1. monoclinic Cd2SnS3 (space group C2/m, monoclinic), C2/m configuration: HSE06 (remark: doubtful: it includes the strain energy of another functional's geometry) formation energy -0.54 eV/atom
2. Cr8Co (space group I4/mmm), +3% biaxial strain in the (001) plane: r2SCAN (remark: doubtful) net magnetic moment 0.40 μB/atom
3. tetragonal NpOs2Si2 (space group I4/mmm, tetragonal): PET-OMat-S (machine-learned potential) volume 16.8 Å³/atom
4. orthorhombic AgAuGa2Se4 (space group Aem2, orthorhombic): PBEsol formation energy -0.32 eV/atom
5. orthorhombic sodium metaantimonate (space group Cmcm, orthorhombic), +1% strain applied along the [010] axis: r2SCAN calculated smallest direct gap 1.548 eV; vs experimental value: unstrained NaSbO3 (ilmenite, R-3): band gap = 3.6 eV
6. orthorhombic Sr4AuZn3 (space group Pmm2, orthorhombic), (001)-plane biaxial strain: -1%: HSE06 density of states within about 0.2 eV of the Fermi level 0.674 states/eV per atom, energy relative to the unstrained cell 0.675 meV/atom, mean in-plane stress, positive in tension -0.418 GPa
7. orthorhombic Fe5CoPd4 (space group Cmmm, orthorhombic): PBEsol density 9.942 g/cm³, mean distance to the nearest neighbour 2.568 Å, lattice constant a 3.761 Å, lattice constant b 18.57 Å, lattice constant c 3.653 Å, mean distance from the Pd site to its 12 nearest neighbours 2.635 Å
8. TlSe-type InGaSe2 (space group I4/mcm), +1.2% biaxial strain in the (001) plane: HSE06 calculated smallest direct gap 0.403 eV, energy relative to the unstrained cell 1.238 meV/atom, mean in-plane stress, positive in tension 0.620 GPa
9. orthorhombic La3TiO4Cl5 (space group Pnma, orthorhombic), (100)-plane biaxial strain: -2%: DD-r2SCANH+SOC calculated smallest direct gap 5.955 eV
10. triclinic AsOI (space group P-1, triclinic): LDA volume 22.7 Å³/atom
11. monoclinic Cd2IrO4 (space group P2/m, monoclinic), lattice fixed to that of Mn2IrO4: PBEsol longitudinal speed of sound in a polycrystal 5.182 km/s, transverse speed of sound in a polycrystal 1.930 km/s, elastic Debye temperature 295.2 K
12. orthorhombic In2Sb2B3N7 (space group Imm2, orthorhombic): optB88-vdW density of states within about 0.4 eV of the Fermi level 0.144 states/eV per atom